CoNi₃Si₈ in Cmmm, +0.75% biaxial strain in the (010) plane
functional: GFN1-xTB (tight binding)
average volume per atom: 15 A^3/atom